RuCo4 [C2/m]
functional: PET-OMat-S (machine-learned potential)
shear modulus (Hill average): 95.99 GPa
Young's modulus (Hill average): 240.3 GPa
Poisson's ratio (Hill average): 0.252
longitudinal speed of sound in a polycrystal: 5.455 km/s
transverse speed of sound in a polycrystal: 3.143 km/s
elastic Debye temperature: 460.2 K

PdNiGeSi [Pmc21]
functional: MACE-MPA-0 (machine-learned potential)
shear modulus (Hill average): 57.82 GPa
Young's modulus (Hill average): 151.2 GPa

Pb2Ge2TeSe3 [Cm]
functional: PET-MAD-S 1.6 (machine-learned potential)
shear modulus (Hill average): 9.94 GPa
Young's modulus (Hill average): 25.99 GPa
highest zone-centre vibration of the computed cell: 178.5 cm⁻¹
energy of mixing from Ge4TeSe3 and Pb4TeSe3 in the R3m structure: -2.726 meV/atom
Poisson's ratio (Hill average): 0.308
longitudinal speed of sound in a polycrystal: 2.350 km/s

HfZr3Si4C8 [Cm]
functional: PET-MAD-S 1.6 (machine-learned potential)
shear modulus (Hill average): 51.74 GPa
Young's modulus (Hill average): 140.7 GPa
highest zone-centre vibration of the computed cell: 891.7 cm⁻¹
energy of mixing from HfSiC2 and ZrSiC2 in the Cm structure: 5.643 meV/atom
Poisson's ratio (Hill average): 0.360
longitudinal speed of sound in a polycrystal: 6.631 km/s